Simulation summary

With DFT-r2SCAN, we obtain for A15 V3Au in Pm-3n (+0.5% uniaxial strain along [001]) a D_calc of 10.19 g/cm^3, a mean distance to the closest neighbouring atom of 2.491 angstrom, a shortest Au–X distance (X in the first shell) of 2.707 angstrom, a first-shell Au bond distance (max.) of 2.717 angstrom and an average strain perpendicular to the loading direction of -0.114 %. With DFT-PBEsol, we obtain for ScPdGa in P-6m2, #187 a D_calc of 7.240 g/cm^3, a mean distance to the closest neighbouring atom of 2.659 angstrom, a lattice constant a of 4.353 angstrom, a c of 3.090 angstrom and a minimum distance from Pd to any other atom of 2.513 angstrom. Calculations on Ca3Fe2PbO9 in P-3m1, #164 with DFT-r2SCAN yield a D_calc of 5.155 g/cm^3, a mean distance to the closest neighbouring atom of 1.993 angstrom, a lattice constant a of 5.366 angstrom, a c of 7.532 angstrom and an average Ca-site bond length (12 nearest neighbors) of 2.704 angstrom. Calculations on Mo2CAs in Pmm2, #25 with DFT-r2SCAN yield a D_calc of 8.707 g/cm^3, a mean distance to the closest neighbouring atom of 2.334 angstrom, a lattice constant a of 3.006 angstrom, a unit-cell edge length b of 3.113 angstrom, a c of 17.05 angstrom and an average C-site bond length (6 nearest neighbors) of 2.273 angstrom. With DFT-r2SCAN, we obtain for Ti3NbCN3 in Amm2, #38 a D_calc of 6.051 g/cm^3, a mean distance to the closest neighbouring atom of 2.119 angstrom, a lattice constant a of 3.035 angstrom, a unit-cell edge length b of 6.092 angstrom, a c of 8.626 angstrom and an average Ti-site bond length (6 nearest neighbors) of 2.142 angstrom. Calculations on InB4P4Sb in R3m, #160 with DFT-r2SCAN yield a D_calc of 4.313 g/cm^3, a mean distance to the closest neighbouring atom of 2.098 angstrom, a lattice constant a of 3.245 angstrom, a c of 51.14 angstrom and an average B-site bond length (4 nearest neighbors) of 2.018 angstrom. Calculations on Ta2Co2GeSi in Pmc21, #26 with DFT-r2SCAN yield a D_calc of 11.98 g/cm^3, a mean distance to the closest neighbouring atom of 2.398 angstrom, a lattice constant a of 3.670 angstrom, a unit-cell edge length b of 7.038 angstrom, a c of 6.228 angstrom and an average Co-site bond length (4 nearest neighbors) of 2.328 angstrom. With HSE06+D3, we obtain for C2H6N10S2 in P-1 a D_calc of 1.819 g/cm^3, a mean distance to the closest neighbouring atom of 1.249 angstrom, a lattice constant a of 5.446 angstrom, a unit-cell edge length b of 5.818 angstrom, a c of 7.141 angstrom and a S-site bond distance averaged over the first neighbor shell of 1.699 angstrom. With DFT-r2SCAN, we obtain for NaLiSnF6 in P312, #149 a D_calc of 4.062 g/cm^3, a mean distance to the closest neighbouring atom of 2.019 angstrom, a lattice constant a of 5.154 angstrom, a c of 4.667 angstrom and an average Sn-site bond length (6 nearest neighbors) of 1.987 angstrom. Calculations on GeCl3 in R-3, #148 with HSE06+D3 yield a D_calc of 2.242 g/cm^3, a mean distance to the closest neighbouring atom of 2.122 angstrom, a lattice constant a of 6.496 angstrom, a c of 21.76 angstrom and a Cl-site bond distance averaged over the first neighbor shell of 2.122 angstrom. With DFT-r2SCAN, we obtain for Rh2Pd3Pt3 in C222, #21 a D_calc of 15.65 g/cm^3, a mean distance to the closest neighbouring atom of 2.744 angstrom, a lattice constant a of 5.513 angstrom, a unit-cell edge length b of 7.728 angstrom, a c of 5.529 angstrom and an average Pd-site bond length (12 nearest neighbors) of 2.751 angstrom. Calculations on W4AuGeC2 in P-6m2, #187 with DFT-PBEsol yield a D_calc of 15.90 g/cm^3, a mean distance to the closest neighbouring atom of 2.269 angstrom, a lattice constant a of 3.110 angstrom, a c of 12.83 angstrom and an average W-site bond length (3 nearest neighbors) of 2.114 angstrom.